DFT results

When orthorhombic zinc mercury telluride (ZnHg2Te3) [Cmc2_1, no. 36] is calculated with r²SCAN, the energy relative to the composition-weighted average of ZnTe and HgTe in their P63mc forms is 3.281 meV per atom.